crystal & symmetry & system & theory & remark & result & observed \\
\hline
Zr3RuO & Cmcm, No. 63 & point defect O_i & DFT-r2SCAN & - & binding energy of an extra oxygen atom to the host lattice 4.02 eV; V(host + one O atom) − V(host) 8.2 Å3; difference in total cell magnetic moment (with minus without one interstitial O atom) 0.00 μB & - \\
Sc2Mg2C & R-3m, No. 166 & - & DFT-r2SCAN & - & bulk modulus K 60 GPa & - \\
Lu2TiO5 & Cmcm, No. 63 & - & DFT-HSE06 & - & theoretical min. direct gap 4.88 eV; theoretical SOC-corrected band gap 4.79 eV & - \\
CsAlTiO4 & Imm2, No. 44 & - & DFT-r2SCAN & - & mass density 3.50 g cm⁻³; signed distance to the hull of all other phases (positive above) 13 meV atom⁻¹; cohesive energy (E_coh) 5.96 eV atom⁻¹ & - \\
BaZnO2 & P3121, No. 152 & - & DFT-r2SCAN & - & surface oxygen vacancy formation energy 3.60 eV & - \\
Rb2CeTe3O12 & R-3m, No. 166 & - & DFT-HSE06 & - & theoretical min. direct gap 3.42 eV; theoretical SOC-corrected band gap 3.40 eV & - \\
Ag2CdSiSe2S2 & Pc, No. 7 & elements: metals & DFT-HSE06 & - & lowest antisite pair formation energy 0.24 eV & - \\
SmMnSi2 & Cmcm & - & DFT-r2SCAN & - & G-modulus 71 GPa; modulus of elasticity 167 GPa & - \\
Mg8MnSc15O32 & C2/m, No. 12 & - & PBE0 & the magnetic order is undecided & largest site-resolved magnetic moment 3.38 μB; saturation magnetization 0.07 T & - \\
NdCoAl4 & Pmma, No. 51 & - & DFT-r2SCAN & - & V/N 18 A^3/atom & - \\
UCo2Ge2 & I4/mmm, No. 139 & - & DFT-r2SCAN & - & theoretical band gap 0.0 eV & band gap = 0 eV (LT, ThCr2Si2 type, a metal, no gap) \\
YTiSbO6 & P312, No. 149 & - & DFT-r2SCAN & - & optical dielectric constant calculated with r2SCAN 4.30 & - \\